Simulation summary

We ran DFT-HSE06 on PbCd3SeS3 in Cm and found that its V/N is 27.4 Å3/atom.

We ran MS-B86bl on V(As)^× (site 1 of 3) in ordered In1.5Ga1.5NAs2 in Cm (supercell size: 36 atoms, reference: pure elements) (remark: doubtful: it includes the strain energy of another functional's geometry) and found that its formation enthalpy is 1.92 eV.

We ran DFT-r2SCAN on the (11-20) face of ordered Sc0.5In0.5N in P3m1 (5.3 Å thin film) and found that its computed Eg^dir is 1.090 eV.

We ran DFT-PBEsol on the (10-10) face of Hg2NbF6 in P-31m (4.3 Å thin film) and found that its work function is 6.13 eV.

We ran MACE-MPA-0 (machine-learned potential) on the (10-10) face of Sc4RhPd2Ga in R-3m (5.3 Å thin film) and found that its surface energy γ is 1.26 J/m².

When BaMg2Au3 in P4/mmm is calculated with PET-OMat-S (machine-learned potential), the V/N is 22.3 Å3/atom.

We ran DFT-r2SCAN on RuCo4AlSi4 in Amm2 (remark: doubtful: it includes the strain energy of another functional's geometry) and found that its ΔEf is -0.47 eV per atom.

We ran WC on the (101) face of PtCuGa4 in P4/mmm (10.1 Å thin film) and found that its average DOS within approximately ±0.2 eV of the Fermi level is 0.387 states/eV per atom.